First-principles data

Crystal, Symmetry, System, Method, Remark, Result
InAs (F-43m) with Ca on 6.25% of the In sites (1.1×10²¹ cm⁻³), -, "periodic array of neutral dopants, at the undoped r2SCAN+rVV10 lattice, no spin-orbit coupling", DFT-r2SCAN, not checked against measurements, "band velocity relative to the undoped band's (corrected for the array's band folding, at the Fermi surface) 0.75; spectral weight kept by the unfolded band (at the Fermi surface) 81 %; share of the band on Ca (at the Fermi surface) 3.7 %; share of the band on the replaced atom before doping (at the Fermi surface) 1.7 %"
tetragonal (P4mm) PbTiO₃(001) sandwiched between short-circuited Au(001) electrodes, -, "film: 16 cation layers, terminations: TiO₂ (bottom) and PbO (top), electrodes: fcc Au strained to the film, model: abrupt single-domain, polarization: up, spontaneously reversed from down", HSE06 band edges on the r²SCAN+rVV10 line-up, this method missed its lab check; the electrode is strained by up to 5.7%, electron barrier (interface that the polarization points away from) 1.66 eV; electron barrier (interface that the polarization points toward) 0.93 eV; hole barrier (interface that the polarization points away from) 1.23 eV; hole barrier (interface that the polarization points toward) 1.96 eV
hydroxylated (1̄11)-oriented monoclinic HfO₂ surface with 2.3 × 10¹⁴ terminal and 2.3 × 10¹⁴ bridging OH per cm², -, "band of the Hf-O stretch of O bonded to three Hf and Mo (mixed with the Hf-O stretch of O bonded to Hf and Mo; Mo-O stretch of O bonded to three Hf and Mo; one mode per cell) at the reacting site before the step O-H* + O-MoO2Cl* → (O)2MoO2* + HCl (earlier: MoO2Cl2 binds at O-H and loses Cl as HCl), cell area 1.3 nm²", r²SCAN+rVV10, "such values missed their lab check in r2SCAN+rVV10; other bonds also changed, which the equation doesn't show; less sure, as it couples to atoms that were held", harmonic wavenumber 540 cm-1; harmonic wavenumber with D in place of H 540 cm-1
"bare tetragonal SrTiO3(001), SrO-ended", -, "ordered monolayer of the alcohol C12H26O (R-OH → RO* + H*, R = dodecyl, H* on a surface anion), 4.95 molecules per nm², 3 per cell", optB88-vdW on rev-vdW-DF2 geometries, this kind of calculation missed its lab check; such changes were mostly too negative, "change in work function on coating (the step in the vacuum level, with no band bending) 1.77 eV"
tantalum nitride, P6̄m2, "Cd diffusion by exchange with a vacancy, substitutional on the N site, paired with V_N", RPBE on r²SCAN geometries, not checked against measurements; a structure wasn't relaxed in its final electronic state; activation energies built on it missed their lab check, migration barrier (within the (001) plane) 3.46 eV; upper bound on the migration barrier (in all three dimensions) 4.00 eV; top of the highest hop in which the guest moves (above the lowest guest-vacancy pair) 1.46 eV
reaction iPr-dad* + O* → CH3CH(CH3)NCHCHNC(CH3)CH3* + OH* on Ni(111), -, "iPr-dad: 1,4-diisopropyl-1,4-diazabutadiene", optB88-vdW//rev-vdW-DF2, the same calculation in rev-vdW-DF2 missed its lab check, activation barrier from the separately adsorbed reactants 1.06 eV
α-cristobalite SiO₂(101) at a single-silanol coverage of 4.9 groups/nm², -, "etch step (*NH)(*O)2SiF + HF(g) + NH3(g) → (*NH)(*O)SiF2 + *OH + NH3(g) (HF breaking the Si-O back bond, with NH3 as the proton's relay; NH in place of one of the site's O neighbours), 1.63 nm² surface cell", r²SCAN+rVV10, a proton is already shared or passed in the adsorbed state; the saddle may be that of another motion, zero-point correction to the activation barrier (from the adsorbed state) -0.03 eV
diamond cubic Si, Fd-3m, "Ge on Si's site next to In on Si's site, net spin 1 μB at charge 0 and 0 μB at charge -1", DD-r²SCAN, -, mass-weighted displacement ΔQ between the charge states (0/-1) 1.17 amu^½ Å; largest displacement of an atom between the charge states (0/-1) 0.07 Å
Si(110)–SiO₂ interface, -, added As atom (bonded to 2 O at 1.77 Å and 1 Si at 2.45 Å; 1.5 Å into the amorphous SiO2 from the interface) at a Si dangling bond (backed by two O and one Si) with As in place of the Si (charge 0; 1.5 Å into the amorphous SiO2 from the interface) in a stack, HSE06 ΔSCF, atoms' shifts narrowly missed their lab check; one small model of the interface, "difference of the As 3d binding energy from that of gaseous AsH3 (the solid's counted from the valence band maximum of Si, and the gas's from the vacuum level) -6.24 eV"
4H-SiC, P63mc, "Mo on Si's site, 4H polytype, charge +1, spin 1/2, on the quasi-cubic site of Si, about Cs symmetry, nucleus: Si with 4 C at 1.88 to 1.90 Å, 3.18 Å from the atom with the most spin, mean of 6 alike", DFT-HSE06, the isotropic part lacks core polarization, principal ²⁹Si hyperfine value (smallest in size) -33.8 MHz; principal ²⁹Si hyperfine value (middle in size) -34.1 MHz; principal ²⁹Si hyperfine value (largest in size) -42.1 MHz
vanadium disilicide, P6₂22, "free-standing wire, 0.95 nm across and running along [0001],, 36 atoms per unit cell, composition V₁₂Si₂₄, T = 300 K, transport along the wire axis, projected onto atomic spheres", DFT-r2SCAN, "magnetic here, unlike the bulk, perhaps spuriously", share of the ballistic conductance (on the undercoordinated atoms) 79.0 %
bare Ta(110), -, "ordered monolayer of the alkyne C8H6 (R-C≡CH → RCC* + ½ H2, R = phenyl), 4.35 molecules per nm², 2 per cell", rev-vdW-DF2, -, mean number of bonds to the surface 6 per molecule; mean bond length from the molecule's C to the surface's Ta 2.24 Å
reaction AlBrCl* → AlCl* + Br* on Al-terminated D023-ZrAl₃(110), -, -, rev-vdW-DF2, -, Al-Br distance in the transition state (breaking bond) 3.00 Å; magnitude of the transition state's imaginary frequency (rigid slab) 58 cm-1; net Bader charge on the adsorbate in the transition state -0.88 e; zero-point correction to the forward barrier -0.01 eV
solid Lu(C10H10F7O2)3(phen) (C10H10F7O2 has SMILES CC(C)(C)C(=O)C=C([O-])C(F)(F)C(F)(F)C(F)(F)F), -, "P21/c molecular solid, 4 f.u. in each primitive cell, hypothetical packing borrowed from the analogous dysprosium compound", rev-vdW-DF2, this method missed its lab check on differences between like compounds; this functional's sublimation energies depend on the pseudopotentials, static sublimation energy (no vibrations) 196.2 kJ/mol; sublimation enthalpy at 298 K (estimated as the static energy minus 2RT) 191.2 kJ/mol; energy to separate the crystal into unrelaxed molecules 218.2 kJ/mol; energy change of a free molecule on relaxing from its shape in the crystal -22.0 kJ/mol
carbon, Fd3̄m, "Be_C–Cᵢ, charge -1, spin 1/2, about C1 symmetry, nucleus: C with 4 C at 1.48 to 1.56 Å, 2.05 Å from the atom with the most spin", r²SCAN on HSE06 geometries, this charge is never the stable one; in a test radical the isotropic part was over 25% off the all-electron value, isotropic ¹³C hyperfine coupling a 52.7 MHz; axial ¹³C hyperfine coupling b (A∥ = a + 2b) 3.54 MHz
diamond-cubic germanium, -, "Mg_Ge defect, at the measured lattice, charge -1, spin 1/2, about Cs symmetry, nucleus: Ge with 4 Ge at 2.44 to 2.46 Å, 6.32 Å from the atom with the most spin, mean of 2 alike", DFT-HSE06, not fully relaxed; probably depends on the cell's size; sensitive to the k-mesh; the isotropic part lacks core polarization, principal ⁷³Ge hyperfine value (smallest in size) 0.45 MHz; principal ⁷³Ge hyperfine value (middle in size) 0.54 MHz; principal ⁷³Ge hyperfine value (largest in size) -4.03 MHz
NiAl, Pm-3m, "in tension along [210], other stresses relaxed", DFT-r2SCAN, -, strain energy (at 1% tensile strain) 0.6 meV/atom; strain energy (at 2.5% tensile strain) 3.4 meV/atom; strain energy (at 5% tensile strain) 12.4 meV/atom; strain energy (at 7.5% tensile strain) 25.7 meV/atom; strain energy (at 10% tensile strain) 41.9 meV/atom; strain energy (at 12.5% tensile strain) 60.3 meV/atom
"uncharged 180° domain wall in an SnS-type monolayer of Pb2SeTe (Pb and Se above, Pb and Te below)", -, "10-cell periodic supercell containing two walls, started on an upper-metal row", r²SCAN+rVV10, "not checked against measurements; the wall may be at a saddle, and functionals differ widely", wall energy (negative if stripes are preferred) 7.25 meV/Å; wall width (from the steepest gradient between rows) 11.2 Å; peak polar displacement between the walls as a share of the uniform layer's 0.96
the aqueous cleavage of the Si-Cl bond of SiCl2(OH)-Cl by water (helped by HF), -, "3 further explicit waters, etchant at 1 mol/L, associative path", ωB97M-V/SMD//B3LYP-D4, this method missed its lab check; the change with temperature is unreliable; another of the molecules may react from a side branch more easily, Gibbs energy barrier at 80 °C (largest rise from the reactants or any minimum reached first) 58.9 kJ/mol
nickel monosilicide, Pnma, "Pᵢ defect, preferred site: substitutional P_Si with a Si_Ni antisite and an off-lattice Ni, nearest neighbours of P: 5 Ni, 2 Si", DFT-r2SCAN, "rough, from a coarse k-mesh", relaxation volume 17.6 Å³
wurtzite Al₀.₈₆B₀.₁₄N(0001) film sandwiched between Si-terminated CoSi₂(111) electrodes under short-circuit conditions, -, "8 cation monolayers, zigzag cation ordering, C1 (fluorite) CoSi₂ electrodes strained to the film's in-plane lattice, abrupt single-domain", r²SCAN+rVV10, this method missed its lab check; the electrode is strained by up to 7.1%; an electrode reconstructed; includes any change in the interface's bonding, change in the electron barrier on polarization switching (pointing away from the electrode minus toward it) -0.28 eV; effective screening length -0.009 Å
argutite (germanium dioxide), -, "Fe_Ge defect, M_tot = 4 μ_B at q = 0, M_tot = 5 μ_B at q = -1, metastable state at q = 0", r²SCAN + one-dimensional multiphonon theory with HSE06 coupling, "a lower electronic state was found; other routes probably dominate; such values missed their lab check badly, and real capture can be far faster", direct multiphonon capture cross-section at 300 K (electron capture at charge 0) 8.8e-22 cm²; direct multiphonon capture cross-section at 300 K (hole capture at charge -1) 3.4e-21 cm²
amorphous In-Ga-Zn oxide (In:Ga:Zn = 1:3:6), -, "O atom (bonded to 1 Ga and 3 Zn at 1.82 to 2.41 Å), defect-free, quenched sample 8", LAK on r²SCAN geometries, such values missed their lab check; a learned potential made the glass, quadrupole coupling C_Q of ¹⁷O 3.35 MHz
O diffusion along the coherent interface of W(001) with TiN(001), -, "commensurate 1:1 interface supercell, rotated 0°, TiN strained 5.9%/5.9%", DFT-PBEsol, the same calculation in r2SCAN missed its lab check; an idealized interface, migration barrier of the interstitial O (along [010]) 0.41 eV; migration barrier of the interstitial O (along [-100]) 0.41 eV